[r²SCANh] MgHfN2 (I41/amd), Ca substituting for Mg, 25% Ca: calculated widest gap near the Fermi level = 1.587 eV, calculated gap between filled and empty levels = 1.587 eV